Computed values

Q: What does r²SCAN give for Ti2Si (space group P-62m)?
A: The minimum swap energy ΔE_swap over pairs of unlike atoms is 3.49 eV.

Q: What does HSE give for La₂NHCl₂ (space group #72)?
A: The atomic volume is 20.0 Å3/atom.

Q: What does r²SCAN+rVV10 give for Ba2NdAlO5 (space group P21)?
A: The bulk modulus B is 69 GPa.

Q: What does r²SCAN+rVV10 give for C₄H₆O₂N₄ (space group #63)?
A: The theoretical band gap Eg is 5.34 eV.

Q: What does RPBE give for the (001) surface of La2Pd4GaGe3 (space group P4mm)?
A: The RPBE ΔE_ads(*H) is -0.13 eV.

Q: What does r²SCAN+U give for Mn₃OF₅ (space group #12)?
A: The heat of formation is -2.75 eV per atom.

Task: estimate the HSE result for K₂PdC₂ (space group #164).
Answer: atomic volume 24.2 Å3/atom

Task: estimate the r²SCAN+rVV10 result for La2Pd4Al3 (space group Cmce).
Answer: net magnetic moment μ 0.00 μ_B/atom

Q: What does r²SCAN give for HfVO₄ (space group #13) (remark: the magnetic order is undecided)?
A: The net magnetic moment μ is 0.00 μ_B/atom.

Q: What does HSE give for Rb₃AuSn₄ (space group #59)?
A: The theoretical smallest direct gap is 1.23 eV and the theoretical band-gap energy (incl. SOC) is 0.95 eV.

Task: estimate the r²SCAN result for a Rh₂AuSn₄(201̄) slab (space group #12).
Answer: electron work function 4.31 eV

Q: What does r²SCAN give for a HfNi₁₂Ga₃(114) slab (space group #123)?
A: The electron work function is 4.75 eV.

Q: What does the study of adsorption in HSE06+D4 (starting from r²SCAN's structures) give for a Ti₂NbMo₂(112̄0) slab (space group #166)?
A: The O adsorption energy (HSE06+D4) is -3.06 eV.

Q: What does r²SCAN give for Rh₂ZnGa (space group #123)?
A: The bulk modulus B is 206 GPa.

Task: estimate the r²SCAN result for Ni₃Ga₇ (space group #229).
Answer: heat of formation -0.30 eV per atom

Task: estimate the r²SCAN result for Ge₂OsSi₂₁O₄₈ (space group #1).
Answer: density 3.05 g/cm^3, energy above the lowest-energy combination of other phases 61 meV/atom and cohesion energy 6.25 eV per atom

Task: estimate the the study of doping limits (r²SCAN, against HSE06's band edges) result for K3Tb(PO4)2 (space group P21/m).
Answer: depth of the n-type pinning level below the bottom of the conduction band 2.00 eV and p-type pinning energy relative to the VBM 0.92 eV

Q: What does r²SCAN+rVV10 give for a CaAgZn(112̄) slab (space group #12)?
A: The E_surf is 0.93 J/m².

Q: What does r²SCAN give for Tl₃BiTe (space group #129)?
A: The heat of formation is -0.16 eV per atom.

Task: estimate the HSE result for xenotime-type LuAsO₄.
Answer: theoretical band gap Eg 6.03 eV

Task: estimate the r²SCAN result for CePt₂Be₂N (space group #139).
Answer: heat of formation -1.15 eV per atom

Q: What does r²SCAN give for Sc₁₅VC₈ (space group #156)?
A: The shear modulus G is 36 GPa and the tensile modulus is 93 GPa.

Q: What does r²SCAN give for ScTi₃N₄ (space group #65)?
A: The atomic volume is 9.9 Å3/atom.

Q: What does r²SCAN+rVV10 give for Sn₃Te₂Se (space group #164)?
A: The shear modulus G is 32 GPa and the tensile modulus is 79 GPa.